Simulation summary

PET-OMat-S (machine-learned potential) gives a neutral zirconium vacancy (site 1 of 2) in Zr2GaN in R3m, rhombohedral (28-atom supercell, referenced to the pure elements) a defect formation energy of 3.2 eV. PET-MAD-S 1.6 (machine-learned potential) gives a neutral niobium vacancy (next to 6 N) in Nb2CN in P-6m2, hexagonal (32-atom supercell, referenced to the pure elements) a defect formation energy of 3.5 eV. PET-MAD-S 1.6 (machine-learned potential) gives a neutral tellurium vacancy (site 2 of 3) in Ti5Te8 in C2/m, monoclinic (tellurium-rich, 26 atoms/cell) a defect formation energy of 2.5 eV. MACE-MPA-0 (machine-learned potential) predicts that a neutral Ge vacancy (next to 4 Si) in SiGe in R3 (32-atom cell, Si-rich) has a defect formation energy of 1.7 eV. PET-OMat-S (machine-learned potential) predicts that a neutral copper vacancy (next to 10 Cu and 2 Rh) in RhCu7 in Fm-3m, cubic (rhodium-rich, 32 atoms/cell) has a defect formation energy of 1.3 eV. r²SCAN gives a neutral Ge vacancy (site 3 of 3) in SnGe3SeTe3 in R3m (32-atom cell, from the pure elements) a defect formation energy of 0.2 eV. PBEsol gives neutral antisite iridium on the hafnium sublattice in ScHfIrCo in F-43m, cubic (32-atom supercell, referenced to the pure elements) a defect formation energy of 1.8 eV. PBEsol predicts that a neutral As vacancy (site 1 of 5) in GaAl6P2As5 in R3m (42-atom cell, from the pure elements) has a defect formation energy of 3.3 eV.